Simulation summary

At the r²SCAN+rVV10 level, a ferroelectric Pca2_1 Hf0.5Zr0.5O2(001) film sandwiched between Mo(110) electrodes under short-circuit conditions (8 cation planes thick, ordered alloy, bcc Mo strained to fit the film, abrupt single-domain model, polarization counted from cubic fluorite, with Al in place of all the outermost cations and 1/2 O removed for each outermost cation at its top interface, polarized toward the top interface) (remark: not checked against measurements) shows a shift of the top interface's electron barrier from the stoichiometric interface's of -0.46 eV.